DFT results

DFT (PBE) predicts that ZrSiC₂ (P3m1) (remark: doubtful) has an orientationally averaged effective hole mass (harmonic average) of 1.185 m0. DFT (PBEsol) predicts that HfGe2Si3N8 (Pm) (-0.8% biaxial strain in the (100) plane) (remark: doubtful) has an orientationally averaged effective hole mass (harmonic average) of 1.361 m0. DFT (PBEsol) gives ordered PbHf₀.₅Ti₀.₅O₃ (P4/mmm) an orientationally averaged effective hole mass (harmonic average) of 0.427 m0. DFT (r2SCAN) predicts that NaCu₇O₄ (C2/m) has an orientationally averaged effective hole mass (harmonic average) of 0.767 m0. LAK gives BaSrHfPbO₆ (F-43m) (remark: doubtful) an orientationally averaged effective hole mass (harmonic average) of 1.314 m0. AM05 gives Li₇TaO₆ (R3) an orientationally averaged effective hole mass (harmonic average) of 1.166 m0. GLLB-SC gives BeCd₃S₂Se₂ (P3m1) (+0.5% isotropic strain within the (11-20) plane) an orientationally averaged effective hole mass (harmonic average) of 0.482 m0. PW91 predicts that ordered Ti₀.₅Zr₀.₅O₂ (Cmmm) (in the HfZrO₄ lattice) has an orientationally averaged effective hole mass (harmonic average) of 2.133 m0.